With PBEsol+D3, we obtain for Si2GeO6 (C222) a calculated direct band gap of 4.514 eV.